Simulation summary

crystal; symmetry; case; method; remark; result; experiment
ullmannite-type IrSbSe; No. 198; -; r2SCAN; -; electronic permittivity by r2SCAN 15.90; -
RbH2I3O9; No. 1; -; DD-r²SCANH with spin-orbit coupling; -; excess of the least direct gap over the band gap by DD-r2SCANH 0.00 eV; -
A-lanthanum sesquioxide; -; (01-11)-oriented surface; r2SCAN; -; "semilocal ionisation energy 5.26 eV; semilocal electron affinity 1.03 eV"; La2O3 (P-3m1): electron affinity 1.9 eV
VCrSi4; No. 3; (22-1)-oriented surface; r2SCAN; -; surface energy 2.00 J/m2; -
CeMgSn; No. 62; -; PBEsol; -; net magnetic moment 0.42 μB/atom; -
TbO(OH); P21/m; -; HSE06; 4f levels left out; calculated least direct gap 5.65 eV; -
Sr2Cu2CoO2S2; No. 139; -; HSE06; -; calculated least direct gap 2.64 eV; -
CuZr7O16; No. 1; -; r2SCAN; -; volume 11.3 Å³/atom; -
YMoC2; No. 62; -; PBEsol; -; net magnetic moment 0.00 μB/atom; -
Ag2InGaO4; P2/m; (100) surface; r2SCAN; -; surface energy 0.82 J/m2; -
Fe2Ga3; No. 164; -; r2SCAN; -; energy of the cheapest swap of two unlike atoms 0.94 eV; -
TiZn4; Imma; -; PBEsol; -; volume 14.3 Å³/atom; -